compound, case, theory, remark, nuclear quadrupole coupling constant C_Q of ⁷¹Ga [MHz], asymmetry ηQ of the quadrupole coupling tensor
amorphous gallium zinc oxide with an atomic Ga:Zn ratio of 5:1, "Ga atom (bonded to 4 O; 2.90 Å from the defect) at an O vacancy holding two H (charge 0; as two H on metals; the missing O was bonded to 2 Ga and 1 Zn; nearest metals Ga at 1.7 Å, Ga at 1.9 Å, Zn at 2.0 Å, Ga at 3.0 Å and Ga at 3.2 Å)", r2SCAN meta-GGA, such values missed their lab check; a learned potential made the glass, -21.7, 0.63